First-principles data

Crystal & Symmetry & System & Functional & Remark & Density-of-states mass of the electrons in HSE06 [mₑ] \\
\hline
monoclinic ordered Mg0.8Cd0.2O & C2/m & - & HSE06 with spin-orbit coupling where it matters, at 300 K & - & 0.34 \\
orthorhombic K40Cu7AsO16Se8 & Fmm2 & carriers: electrons & HSE06 with spin-orbit coupling where it matters, at 300 K & - & 0.72 \\
rhombohedral LaAgO2 & R-3m & - & HSE06 with spin-orbit coupling where it matters, at 300 K & - & 1.75 \\
tetragonal Si2O3Cl2 & I-42d & - & HSE06 with spin-orbit coupling where it matters, at 300 K & - & 0.51 \\
orthorhombic Sr2(AsO4)Cl & Pbcm & carriers: electrons & HSE06 with spin-orbit coupling where it matters, at 300 K & - & 0.45 \\
monoclinic strontium dicarbide & C2/m & - & HSE06 with spin-orbit coupling where it matters, at 300 K & - & 0.97 \\
SbO(AsO4) & P212121 & carriers: electrons & HSE06 with spin-orbit coupling where it matters, at 300 K & - & 0.41 \\
vaterite-type yttrium borate & C2/c & carriers: electrons & HSE06 with spin-orbit coupling where it matters, at 300 K & - & 2.50 \\
orthorhombic dibasic strontium phosphate & P2_12_12_1 & - & HSE06 with spin-orbit coupling where it matters, at 300 K & - & 0.48 \\
trigonal Mg2CdO3 & P-3m1 & - & HSE06 with spin-orbit coupling where it matters, at 300 K & - & 0.33 \\
tetragonal strontium orthogermanate & I4/mmm & carriers: electrons & HSE06 with spin-orbit coupling where it matters, at 300 K & - & 0.40 \\
triclinic Ca7MgMn15BeP16 & P1 & carriers: electrons & HSE06 with spin-orbit coupling where it matters, at 300 K & without spin-orbit coupling & 0.58 \\
PbAs2O6 & P21/m & - & HSE06 with spin-orbit coupling where it matters, at 300 K & - & 0.78 \\
monoclinic Ho2OCl3 & C2/m & - & HSE06 with spin-orbit coupling where it matters, at 300 K & without spin-orbit coupling & 2.82 \\
orthorhombic zinc sulphate & P2_12_12_1 & - & HSE06 with spin-orbit coupling where it matters, at 300 K & - & 0.48 \\
monoclinic Ca4CdO5 & C2/m & - & HSE06 with spin-orbit coupling where it matters, at 300 K & - & 0.43 \\
monoclinic CA2 & C2/c & - & HSE06 with spin-orbit coupling where it matters, at 300 K & - & 0.43 \\